When Ir(hfac)(CO)2 adsorbed on Ir(111) precovered with 5.0 O per nm² (1.61 nm² cell, hfac: hexafluoroacetylacetonate) is calculated with rev-vdW-DF2, the minimum Ir-Ir bond length between adsorbate and surface is 2.59 Å, the shortest adsorbate-to-substrate C–Ir bond distance is 1.97 Å, the longest Ir-C bond length in the adsorbate is 2.06 Å, the longest C-O bond length in the adsorbate is 1.28 Å, the Ir–O bond distance in the adsorbate is 2.05 Å and the longest C–C bond in the adsorbed species is 1.55 Å.